Computed values

formula & case & theory & result \\
\hline
initially bare Cu(111), then modified (added F: 9.1 per nm²) & recoil ejection of F from the surface, kick along the outward normal to the F atom, which has 3 F-Cu bonds to the surface and is outermost, 0.66 nm² cell at 0 K, one trajectory after a recoil of 4.12 eV & r2SCAN molecular dynamics & kinetic energy of the fluorine atom's motion normal to the surface at 8.55 fs into the trajectory 3.22 eV; kinetic energy of the fluorine atom's motion normal to the surface at 19.05 fs into the trajectory 1.89 eV; kinetic energy of the fluorine atom's motion normal to the surface at 33.12 fs into the trajectory 1.05 eV; kinetic energy of the fluorine atom's motion normal to the surface at 47.94 fs into the trajectory 0.75 eV; kinetic energy of the fluorine atom's motion normal to the surface at 67.54 fs into the trajectory 0.60 eV \\
MgO(100), initially bare, with O swapped for 2 F at 0.7 nm⁻² & recoil ejection of F from the surface, kick along the outward normal to the F atom, which has 2 F-Mg bonds to the surface and is outermost, 1.41 nm² cell at 0 K, one trajectory after a recoil of 7.186 eV & r2SCAN molecular dynamics & kinetic energy of the fluorine atom's motion normal to the surface at 6.42 fs into the trajectory 6.46 eV; kinetic energy of the fluorine atom's motion normal to the surface at 13.35 fs into the trajectory 5.32 eV; kinetic energy of the fluorine atom's motion normal to the surface at 19.68 fs into the trajectory 4.52 eV; kinetic energy of the fluorine atom's motion normal to the surface at 27.95 fs into the trajectory 3.82 eV; kinetic energy of the fluorine atom's motion normal to the surface at 35.35 fs into the trajectory 3.41 eV \\